HSE06 run on c-indium(III) oxide, H_i-V_O pair, net spin 1 μB at charge +2 and 0 μB at charge +1, in a metastable form at charge +1 (remark: one charge is never the lowest (negative U); the pair isn't bound at some charges; the host also self-traps holes; such energies were too low in their lab check) finished: photon energy of vertical emission on hole capture at charge +1, if radiative = 1.88 eV
rev-vdW-DF2 run on gaseous Ga2(C8H14BO)2(tBu)4 (C8H14BO has SMILES [O-]B1C2CCCC1CCC2), from the crystal with space group P1, 1 formula unit per primitive cell finished: dipole moment magnitude = 0.07 D, average Ga–O bond length = 2.033 Å, average Ga–C bond length = 2.033 Å
transition-state theory on HSE06-D3(BJ)//r2SCAN+rVV10 run on (2×1)-reconstructed Si(100) carrying one Cl on every dimer atom, etch step (*Si)2(*SiCl)SiCl → the surface without it + SiCl2(g) (SiCl2 leaving, with its neighbour's Cl), 1.18 nm² cell (remark: r2SCAN+rVV10 missed its lab check on barriers; for the first to leave a perfect terrace; the products lie above the transition state) finished: log10 k for crossing the barrier at 25 °C (k in s⁻¹) = -70.5, log10 k for crossing the barrier at 250 °C (k in s⁻¹) = -33.8, log10 k for crossing the barrier at 600 °C (k in s⁻¹) = -14.3
transition-state theory on rev-vdW-DF2//r2SCAN+rVV10 run on β-Si3N4(0001) with 6.0 OH and 6.0 NH per nm², reaction O-H* + Hf(NMe2)4 → O-Hf(NMe2)3* + HNMe2 (Hf(NMe2)4 = tetrakis(dimethylamido)hafnium) at a full inhibitor layer of (dimethylamino)trimethylsilane (bound by SiMe3(NMe2) + H* → SiC3H9* + C2H7N; 2.0 per nm²), less one molecule per cell,, 1.50 nm² cell, gas at 10 Pa (remark: not checked against measurements; from a constrained structure, not a true saddle; the slab has a lower form; with estimated vibrations) finished: common logarithm of the net per-site reaction rate in s⁻¹ at 150 °C, competition from other reactions ignored = 4.1, common logarithm of the net per-site reaction rate in s⁻¹ at 250 °C, competition from other reactions ignored = 4.1, common logarithm of the net per-site reaction rate in s⁻¹ at 350 °C, competition from other reactions ignored = 4.0
RPBE ΔSCF on r2SCAN+rVV10 geometries run on bare TiN(100), surface Ti atom (bonded to 5 N, and to O of the adsorbate; 0.1 Å below the adsorbate-free surface's top heavy atom; one of 4 alike) beside intact adsorbed W(CO)6, coverage 0.86 per nm² (remark: its lab check passed, but had no case like this) finished: EB(Ti 2p3/2) − EB(substrate Ti 2p3/2) = 0.17 eV
PBEsol run on wz-AlN:Be,Si with 4.17% Be and 4.17% Si as percentages of all cation sites, stress-free, one quasi-random Al44Be2Si2N48 cell (remark: not checked against measurements) finished: a = 3.096 Å, lattice constant c = 4.958 Å
r2SCAN ΔSCF on r2SCAN+rVV10 geometries run on O-covered Mo(110) (0.50 ML, threefold sites, 2×1), Cl atom (in Cl3Hf; bonded to Hf, and to 2 Mo of the surface) of reacted HfCl4 (split into Cl3Hf (on Mo and O) and Cl (on Mo)), coverage 0.89 per nm² (remark: not checked against measurements; other products may be lower) finished: Cl 2p3/2 binding energy plus the adsorbate-free surface's work function minus the 2p3/2 binding energy of Cl bonded to Hf in gaseous HfCl4 = -2.04 eV, initial-state term of ΔEB(Cl 2p3/2) relative to Cl attached to Hf in HfCl4 gas, after adding the work function Φ of the adsorbate-free surface = 0.57 eV, final-state effect on the Cl 2p3/2 core-electron binding energy shift from Cl bonded to Hf in gaseous HfCl4, with energy scales aligned by adding the adsorbate-free surface's work function = -2.61 eV
r²SCAN run on H impurity at the Mo(110)/bcc-Ta(110) coincidence-site-lattice interface, one solute atom per 0.63 nm², matched at 9:8 surface cells, rotated by 19.5°, Ta strained by 1.1% and 1.1% (remark: not checked against measurements; an idealized interface, with no sites tried inside the Ta; an atom of the conductor has entered the other material) finished: segregation energy from interstitial solution in bulk molybdenum to the energetically most favourable site (negative if bound) = -0.72 eV